Computed values

CuBSeS in Cc was studied in DFT (r2SCAN), where its Se rms displacement ⟨u²⟩^(1/2) per Cartesian component at 0 K equals 3.7 pm and its Se rms displacement ⟨u²⟩^(1/2) per Cartesian component at 300 K equals 7.1 pm.